When rhombohedral RuPd3GeSi3 (R3, no. 146) (in the unit cell of RuCo3GeSi3) is calculated with GGA-PBEsol, the DOS near EF (about ±0.2 eV) is 0.310 states/eV per atom.

When monoclinic Zr2Ir2Al3Ga (Cm, no. 8) (+3% (010) biaxial strain) is calculated with mBEEF, the DOS near EF (about ±0.2 eV) is 0.419 states/eV per atom.

When trigonal Ca2YS3 (P-3m1, no. 164) is calculated with r²SCAN, the DOS near EF (about ±0.2 eV) is 0.220 states/eV per atom, the Hill shear modulus is 49.69 GPa, the Young's modulus E in the Hill approximation is 121.4 GPa, the elastic modulus C11 is 135.9 GPa, the elastic modulus C12 is 35.45 GPa and the elastic modulus C13 is 46.39 GPa.

We ran r²SCAN on Ta2Zn (Fmmm) (-1% uniaxial strain along [010]) and found that its DOS near EF (about ±0.2 eV) is 0.693 states/eV per atom, its average electron speed at the Fermi level is 4.662 10⁵ m/s, its ΔE vs. the undeformed cell is 0.832 meV per atom and its σ (uniaxial, tension positive) is -1.644 GPa.

We ran WC on MoInO2 (R-3m) and found that its DOS near EF (about ±0.2 eV) is 0.457 states/eV per atom and its average electron speed at the Fermi level is 5.758 10⁵ m/s.

We ran GGA-PBEsol on BaAuP (P-6m2) (+1.5% uniaxial strain along [0001], other dimensions held) and found that its DOS near EF (about ±0.2 eV) is 0.188 states/eV per atom, its ΔE vs. the undeformed cell is 1.610 meV per atom and its σ (uniaxial, tension positive) is 1.350 GPa.

When tetragonal FeCo4In5 (P4/mmm, no. 123) is calculated with r²SCAN, the DOS near EF (about ±0.2 eV) is 0.580 states/eV per atom, the spin polarization around the Fermi energy is -32.85 % and the maximum site-projected spin moment is 2.729 μ_B.

We ran HSEsol on orthorhombic ordered SiS1.5Se0.5 (Fmm2, no. 42) (at 12 GPa) and found that its DOS near EF (about ±0.2 eV) is 0.288 states/eV per atom.

When Hf4S (Pm-3m) is calculated with LDA, the DOS near EF (about ±0.2 eV) is 0.764 states/eV per atom.

When tetragonal SrRhIrGe2 (I-4m2, no. 119) (ε_biax = +1.5% in the (110) plane, all other strains zero) is calculated with vdW-DF-cx, the DOS near EF (about ±0.2 eV) is 0.284 states/eV per atom, the ΔE vs. the undeformed cell is 6.526 meV per atom and the ⟨σ∥⟩ (tension positive) is 3.457 GPa.

We ran GGA-PBEsol on rhombohedral Sn3HgSTe3 (R3m, no. 160) and found that its DOS near EF (about ±0.2 eV) is 0.307 states/eV per atom.

When monoclinic Ru5Pt3 (C2/m, no. 12) is calculated with AM05, the DOS near EF (about ±0.2 eV) is 1.136 states/eV per atom.

When hexagonal Ca2PdCuP2 (P-6m2, no. 187) is calculated with SCAN, the DOS near EF (about ±0.2 eV) is 0.209 states/eV per atom.

When InPbSb (P63mc) (+3% biaxial strain in the (0001) plane, other dimensions held) is calculated with r2SCAN+rVV10 (remark: doubtful), the DOS near EF (about ±0.2 eV) is 0.337 states/eV per atom.

We ran GGA-PBEsol on Tl2NaSmCl6 (Fm-3m) and found that its DOS near EF (about ±0.2 eV) is 1.109 states/eV per atom, its spin polarization around the Fermi energy is 100 % and its maximum site-projected spin moment is 5.037 μ_B.

We ran LDA on trigonal CuZnO2 (P3m1, no. 156) (+2% uniaxial strain parallel to [1-100]) and found that its DOS near EF (about ±0.2 eV) is 0.648 states/eV per atom, its average electron speed at the Fermi level is 2.258 10⁵ m/s, its ΔE vs. the undeformed cell is 1.374 meV per atom and its σ (uniaxial, tension positive) is 2.029 GPa.